According to HSE06, a (101)-oriented film of Pt1 Ru2 Sc3 (about 12 Å thick ({310} on the underlying cubic axes)) has a work function of 3.29 eV.

At the rMS-RPBEl level, the rhombohedral Al1 Ba1 Zn2 (11-20) surface in R3m (8.7 Å film) shows a work function of 2.60 eV.

According to LDA, the orthorhombic Al2 As2 Ga1 P1 (001) surface in Immm (17.0 Å film) has a work function of 4.91 eV.

According to WC, the (010) surface of W4Ni3 in Cm (4.0 Å film) (remark: doubtful: the cell's symmetry or starting geometry may have kept it from a lower structure) has a work function of 3.98 eV.

According to r²SCAN, a (001)-oriented film of Hf2 Ta3 (about 9 Å thick ({433} on the underlying cubic axes)) has a work function of 3.41 eV.

At the HSE06 level, the (100) surface of YPd7Si2 in I4/mmm (8.0 Å film) shows a work function of 4.39 eV.

According to vdW-DF3-opt1, a (100)-oriented film of Ga1 Sb1 (about 14 Å thick) has a work function of 4.49 eV.

According to HISS, the cubic Al1 Nb1 Ni1 Ru1 (110) surface in F-43m (4.3 Å film) has a work function of 4.17 eV.

At the r²SCAN level, the hexagonal Ag1 Sc1 Sn1 (11-20) surface in P-6m2 (9.3 Å film) shows a work function of 4.33 eV.

At the GAM level, the tetragonal Cr2 Ru1 V3 (101) surface in P4/mmm (11.0 Å film) shows a work function of 3.71 eV.

At the MS-B86bl level, the (001) surface of Mg4In3Ga2 in C2/m (8.9 Å film) shows a work function of 4.12 eV.

At the r²SCAN level, the trigonal Co1 Fe2 (11-20) surface in P-3m1 (7.9 Å film) shows a work function of 4.91 eV.